DFT results

| crystal | symmetry | method | result |
|---|---|---|---|
| As1 Cu1 Sr1 | P6₃/mmc, no. 194 | HSE06 | calculated direct gap Eg^dir 0.94 eV; ρ 5.55 g/cm3; E_compound − E_competing phases -138 meV per atom |
| B1 Si3 Zr5 | P6₃/mcm, no. 193 | PBE | K0 137 GPa |